Calculations on hafnium on the titanium site (site 1 of 2) in tetragonal Ti4Ag3 in I4/mmm (1 out of 20) with r2SCAN yield an a of 2.922 angstrom, a lattice constant c of 28.30 angstrom, an avg. dopant–NN distance (12 neighbors) of 2.923 angstrom and a lattice volume change on a per-atom basis of 0.903 %.

With r2SCAN, we obtain for a neutral vacancy on the aluminum sublattice (10-fold site) in trigonal CoAl6Ge2 in P31m (relative to the pure elements, supercell of 27 atoms) (remark: doubtful) a formation enthalpy of 1.29 eV.

With MACE-MPA-0+D3(BJ) (machine-learned potential), we obtain for monoclinic In3Ga3P2Sb2As2 in C2 a shear modulus (VRH average) of 25.79 GPa, a VRH Young's modulus of 67.78 GPa, a highest Γ-point phonon frequency of the simulation cell of 318.6 cm⁻¹, an E_mix (ref. In3Ga3P2Sb4 and In3Ga3P2As4, both C222) of 5.923 meV/atom, a Hill-averaged Poisson ratio of 0.314 and an empirically estimated Vickers hardness of 3.894 GPa.

With r2SCAN, we obtain for cubic Cs2KCrBr6 in Fm-3m an electron effective mass m* of 1.02 m_e.